DFT results

At the LDA level, a Bi_Se center (8-fold site) in ZrSe2 (zirconium(IV) selenide) (space group P4/nmm, #129) (1 in 16) (remark: doubtful: it includes the strain energy of another functional's geometry) shows a substitution energy E_sub of 2.39 eV. According to mBEEF, a Si_Al center (site 1 of 2) in Al2Ga3BAs6 (space group P3m1, #156) (1 in 6) (remark: doubtful: it includes the strain energy of another functional's geometry) has a substitution energy E_sub of 2.13 eV. According to PET-MAD-S 1.6 (machine-learned potential), Pb substituting for In in InAl2C (space group P63/mmc) (1 in 8) has a substitution energy E_sub of 0.48 eV. At the SCAN+rVV10 level, K substituting for Sr in perovskite SrHfS3 (space group Pnma) (1 in 8) (remark: doubtful: it includes the strain energy of another functional's geometry) shows a substitution energy E_sub of 3.70 eV. According to PBEsol, an Ag_Ni center in NiV (space group P4/nmm, #129) (1 in 16) has a substitution energy E_sub of 1.57 eV. According to r2SCAN, a Sc_Ca center in MgCaLi2Cl6 (space group R3, #146) (1 in 4) (remark: doubtful: the run may have ended in a false, metastable or unconverged electronic or spin state) has a substitution energy E_sub of 2.13 eV. At the r2SCAN+rVV10 level, a Zr_Sc center in Sc2BaTe4 (space group Cmcm, #63) (1 in 8) shows a substitution energy E_sub of 1.19 eV. At the r2SCAN level, a P_S center (next to 1 Cu and 3 Sc) in CuSc4YS8 (space group R3m, #160) (1 in 16) shows a substitution energy E_sub of 2.83 eV. According to PET-OMat-S (machine-learned potential), an In_Mg center in Sn2ZnMgAs4 (space group I-4, #82) (1 in 5) has a substitution energy E_sub of 0.57 eV. According to LDA, a N_O center in Ba3SiO (space group Pnma, #62) (1 in 8) (remark: doubtful: it includes the strain energy of another functional's geometry) has a substitution energy E_sub of 3.94 eV. At the AM05 level, Pd substituting for Cd in wurtzite CdSe (space group P63mc) (1 in 18) (remark: doubtful: it includes the strain energy of another functional's geometry) shows a substitution energy E_sub of 2.27 eV. At the r2SCAN+D3(BJ) level, a Br_Te center in ordered ZnSe0.75Te0.25 (space group Pmm2, #25) (1 in 4) shows a substitution energy E_sub of 0.56 eV. According to MACE-MPA-0 (machine-learned potential), a Lu_Y center in Pt3FeY2Si4 (space group C222, #21) (1 in 6) has a substitution energy E_sub of 0.30 eV. At the BEEF-vdW level, a Hf_Cu center in orthorhombic CuSrO2 (1 in 8) (remark: doubtful: it includes the strain energy of another functional's geometry) shows a substitution energy E_sub of -5.48 eV. At the PBEsol level, Bi substituting for Pt in PtSbTe (space group P213) (1 in 8) shows a substitution energy E_sub of 2.18 eV. According to PBEsol, a Co_Pt center (site 5 of 6) in Pd4Pt6Si5 (space group C2, #5) (1 in 12) has a substitution energy E_sub of 0.60 eV.